{"formula": "NbBr₄F", "sg": "I4/m, tetragonal", "xc": "G₀W₀@r2SCAN", "least direct gap by G0W0 from r2SCAN [eV]": 3.02, "excess of the least direct gap over the band gap by G0W0 from r2SCAN [eV]": 0.08}
{"formula": "TaHf₂LuO₈", "sg": "Cmc2₁, orthorhombic", "case": "start: r²SCAN", "xc": "G₀W₀@r2SCAN", "least direct gap by G0W0 from r2SCAN [eV]": 6.18, "excess of the least direct gap over the band gap by G0W0 from r2SCAN [eV]": 0.12}
{"formula": "Be₃SrO₄", "sg": "P-62c, hexagonal", "xc": "G₀W₀@r2SCAN", "least direct gap by G0W0 from r2SCAN [eV]": 6.78, "excess of the least direct gap over the band gap by G0W0 from r2SCAN [eV]": 0.00}
{"formula": "alpha-beryllium sulphate", "xc": "G₀W₀@r2SCAN", "least direct gap by G0W0 from r2SCAN [eV]": 11.30, "excess of the least direct gap over the band gap by G0W0 from r2SCAN [eV]": 0.22}
{"formula": "CsAsF6", "sg": "R-3", "xc": "G₀W₀@r2SCAN", "least direct gap by G0W0 from r2SCAN [eV]": 11.45, "excess of the least direct gap over the band gap by G0W0 from r2SCAN [eV]": 0.10}
{"formula": "NaBF4", "sg": "P6222", "xc": "G₀W₀@r2SCAN", "least direct gap by G0W0 from r2SCAN [eV]": 13.73, "excess of the least direct gap over the band gap by G0W0 from r2SCAN [eV]": 0.00}
{"formula": "NaAlGeSe4", "sg": "I-4", "xc": "G₀W₀@r2SCAN", "least direct gap by G0W0 from r2SCAN [eV]": 3.57, "excess of the least direct gap over the band gap by G0W0 from r2SCAN [eV]": 0.06}
{"formula": "ordered InTe₀.₅S₀.₅", "sg": "R3m, rhombohedral", "case": "start: r²SCAN", "xc": "G₀W₀@r2SCAN", "least direct gap by G0W0 from r2SCAN [eV]": 1.08, "excess of the least direct gap over the band gap by G0W0 from r2SCAN [eV]": 0.00}